DFT results

Hf3AlC2 MAX phase in P63/mmc
functional: DFT-LDA
density of states within about 0.4 eV of the Fermi level: 0.261 states/eV per atom

TiTaB3 in Cmcm, neutral Ta vacancy, 50-atom cell
functional: HSE06 hybrid DFT
density of states within about 0.4 eV of the Fermi level: 0.172 states/eV per atom

Nb3Si2 in P4/mbm, Ir substituting for Nb (6-fold site), 16.7% Ir
functional: TASK
remark: doubtful: the average over energy may be far from the value at the Fermi level itself, and can even change the other way
density of states within about 0.4 eV of the Fermi level: 0.545 states/eV per atom

tantalum disilicide in P3_112, substitutional W on the Si site (WSi), site fraction 1/18
functional: DFT (PBEsol)
density of states within about 0.4 eV of the Fermi level: 0.343 states/eV per atom

intermetallic FePt3 in P6_3/mmc, neutral H interstitial (H(i)), 24-atom supercell
functional: WC
density of states within about 0.4 eV of the Fermi level: 0.974 states/eV per atom
spin polarisation near the Fermi level: -26.54 %
net spin moment of the cell: 26.7 μB
largest spin moment on one atom: 3.236 μB

TiMoSiC3 in P3m1, neutral C-on-Si antisite (site 1 of 2), 48-atom cell
functional: DFT (PBEsol)
density of states within about 0.4 eV of the Fermi level: 0.242 states/eV per atom

A15 Mo3Ge, substitutional Ni on the Ge site (NiGe), 25% Ni-doped
functional: r2SCAN+SOC
density of states within about 0.4 eV of the Fermi level: 0.560 states/eV per atom

titanium molybdenum aluminum nitride Ti5Mo3Al4N4 in P3m1, substitutional Cd on the Al site (CdAl) (site 1 of 4), 8.33% Cd-doped
functional: rMS-RPBEl
density of states within about 0.4 eV of the Fermi level: 0.555 states/eV per atom